K2Ca2(SO4)3 (P212121): theory against experiment

Density: calculated: r²SCAN 2.71 g/cm³ | lab: 2683 kg/m³, or 2.683 g/cm³ (calcium langbeinite, orthorhombic, X-ray); 2.686 g/cm³ (calcium langbeinite, orthorhombic, low-temperature phase, below 184 C, X-ray)